First-principles data

PBEsol + transition-state theory with r2SCAN vibrations predicts that the Al vacancy on Al-terminated CsCl-type RuAl(100) (ideal cut, lowest-energy termination) (remark: the same calculation in r2SCAN missed its lab check on pure metals' adatoms; uses lower magnetic states in which it wasn't relaxed) has a log10 of the defect's own diffusion coefficient in cm²/s at 300 °C of -14.2, a log10 of the surface mass-transport diffusivity δD in cm³/s at 100 °C (stoichiometric crystal) of -45.5, a log10 of the surface mass-transport diffusivity δD in cm³/s at 300 °C (stoichiometric crystal) of -32.5 and a log10 of the surface mass-transport diffusivity δD in cm³/s at 400 °C (stoichiometric crystal) of -28.9.
PBEsol + transition-state theory with r2SCAN vibrations gives Cu on Al's site paired with one Al vacancy in monoclinic CuAl [#12] (unit cell angle β = 125°) (remark: the same calculation in r2SCAN missed its lab check on diffusion in compounds; its lowest form is Cu vacancy plus 2 × Cu on Al's site; a lower path may exist) a log10 of the defect's own diffusion coefficient in cm²/s at 300 °C (along b) of -12.6.
r2SCAN + transition-state theory with r2SCAN vibrations gives the Ir-site vacancy at the Ir/Si-terminated surface of the MnP-type IrSi(010) slab (ideal bulk-truncated surface) (remark: this method missed its lab check on pure metals' adatoms; the perfect crystal would probably distort at 0 K; a lower path may exist; this ideal face wouldn't be stable in equilibrium; the crystal distorts easily, so it may depend on the cell) a log10 of the defect's own diffusion coefficient in cm²/s at 300 °C (across [100]) of -24.4.
RPBE + transition-state theory with r2SCAN vibrations predicts that Si on Sc's site paired with one Sc vacancy in orthorhombic ScSi [#63] (remark: the same calculation in r2SCAN missed its lab check on diffusion in compounds; its lowest form is 2 × Sc vacancy plus Si interstitial; a lower path may exist) has a log10 of the defect's own diffusion coefficient in cm²/s at 300 °C (along b) of -18.0.
r2SCAN + transition-state theory with r2SCAN vibrations predicts that a nickel monovacancy (V_Ni) in orthorhombic Al₃Ni [#62] (remark: this method missed its lab check on diffusion in compounds) has a log10 of the defect's own diffusion coefficient in cm²/s at 300 °C (along b) of -21.7.
r2SCAN + transition-state theory with r2SCAN vibrations predicts that the Cu vacancy on Al/Cu-terminated D513 Cu2Al3(11-20) (ideal cut) (remark: this method missed its lab check on pure metals' adatoms; this ideal face wouldn't be stable in equilibrium) has a log10 of the defect's own diffusion coefficient in cm²/s at 300 °C (across [001]) of -12.4, a log10 of the surface mass-transport diffusivity δD in cm³/s at 100 °C (across [001], stoichiometric crystal) of -32.3, a log10 of the surface mass-transport diffusivity δD in cm³/s at 300 °C (across [001], stoichiometric crystal) of -24.0 and a log10 of the surface mass-transport diffusivity δD in cm³/s at 400 °C (across [001], stoichiometric crystal) of -21.7.
PBEsol + transition-state theory with r2SCAN vibrations predicts that a zirconium self-interstitial (Zrᵢ) in orthorhombic ZrSi [#63] (remark: the same calculation in r2SCAN missed its lab check on diffusion in compounds; its lowest form is Zr on Si's site plus Si interstitial; a lower path may exist) has a log10 of the defect's own diffusion coefficient in cm²/s at 300 °C (along c) of -11.5.
r2SCAN + transition-state theory with r2SCAN vibrations predicts that the Al adatom on Al/Ni-terminated D513 Ni2Al3(01-11) (ideal cut, lowest-energy termination) (remark: this method missed its lab check on pure metals' adatoms; this ideal face wouldn't be stable in equilibrium) has a log10 of the defect's own diffusion coefficient in cm²/s at 300 °C (along [100]) of -6.9, a log10 of the surface mass-transport diffusivity δD in cm³/s at 100 °C (along [100], stoichiometric crystal) of -20.8, a log10 of the surface mass-transport diffusivity δD in cm³/s at 300 °C (along [100], stoichiometric crystal) of -17.2 and a log10 of the surface mass-transport diffusivity δD in cm³/s at 400 °C (along [100], stoichiometric crystal) of -16.2.